When HfRh in Pm-3m is calculated with BLYP, the magnetization M is 0.00 μB per atom.
When C15 LaPt2 in Fd-3m is calculated with B3LYP, the magnetization M is 0.00 μB per atom.
When Heusler Rh2MnSn in Fm-3m is calculated with HSEsol, the magnetization M is 1.28 μB per atom. Measurements on it find a saturation moment per atom of 0.775 μB (L21, spontaneous magnetisation at 4.2 or 5 K).
When hexagonal LuMnO3 in P63cm is calculated with B3LYP, the magnetization M is 0.27 μB per atom.